Crystal  Functional  Areal energy density of the interface [J/m2]
Ru on diamond(001)  r²SCAN  4.17
Rh$_{2}$P on ZnO(000-1)  r²SCAN  1.44
ScIr$_{2}$ on α-Ga$_{2}$O$_{3}$(11-20)  r²SCAN  -1.42
Ru$_{2}$Si on Si(110), with interfacial Ir  r²SCAN  -0.61
WIr3 on 3C-SiC(110)  r²SCAN  2.05
Sb on AlN(10-10)  r²SCAN  1.86
LaTe on GaN(10-10)  r²SCAN  0.78
Hf on ZnS(001)  r²SCAN  -0.85
Cr$_{3}$Si on Si(001), with interfacial Ca  r²SCAN  1.42
SnP$_{3}$ on 6H-SiC(0001)  r²SCAN  1.44
Re on AlGaN$_{2}$(10-10)  r²SCAN  2.68
Hf$_{5}$Ga$_{3}$ on AlGaAs$_{2}$(001)  r²SCAN  0.10
TiNi$_{2}$Ga on β-Ga$_{2}$O$_{3}$(001)  r²SCAN  0.78
Mg$_{3}$La on AlGaN$_{2}$(000-1)  r²SCAN  -0.12
MoB on CdSe(0001)  r²SCAN  1.66
ZrSi$_{2}$ on AlN(000-1)  r²SCAN  1.79
TiSb on Ga$_{2}$AsSb(110)  r²SCAN  0.58
PdCu on GaAs(001)  r²SCAN  0.19
CoSi on 6H-SiC(0001)  r²SCAN  2.10
PdCu on H-terminated diamond(111)  r²SCAN  0.53
ZrB$_{2}$ on O-terminated diamond(110)  r²SCAN  -1.44
NbGe2 on CdZnTe2(110)  r²SCAN  1.52
ErAs on SiGe(001)  r²SCAN  0.95
TiAl on InGaP$_{2}$(110)  r²SCAN  -0.40